DFT results

Formula	System	Method	Remark	¹¹⁵In quadrupolar coupling constant C_Q [MHz]
a-InZnO (In:Zn = 5:1)	In atom (bonded to 5 O; 2.85 Å from the defect) at interstitial H (charge +1; as a hydroxyl; nearest metals Zn at 2.4 Å, In at 2.7 Å, In at 2.8 Å, In at 3.0 Å and In at 3.5 Å)	HSE06 on r2SCAN geometries	such values missed their lab check, which had only other elements; a learned potential made the glass; the sign means little, as η is near 1	-228
In2O3 (amorphous)	In atom (bonded to 5 O; to 6 O without the defect; 2.55 Å from the defect) at interstitial H (charge +1; as a hydroxyl; nearest metals In at 2.6 Å, In at 2.6 Å, In at 2.6 Å, In at 2.7 Å and In at 2.8 Å)	LAK on r2SCAN geometries	such values missed their lab check, which had only other elements; a learned potential made the glass	-233